We ran AM05 on the sodium lithium zinc selenide NaLiZnSe2 (#156) and found that its formation energy is -1.0 eV per atom.
We ran rev-vdW-DF2 on the magnesium mercury zinc sulfide Mg2HgZnS4 (#156) (remark: doubtful: it includes the strain energy of another functional's geometry) and found that its formation energy is -1.0 eV per atom.
We ran hybrid DFT (HSE06) on the calcium aluminum tantalum oxide Ca2AlTaO6 (#148) and found that its formation energy is -3.2 eV per atom.
We ran DFT (r2SCAN) on the Ag-Rh-Ti compound AgRh4Ti5 (#123) and found that its formation energy is -0.6 eV per atom.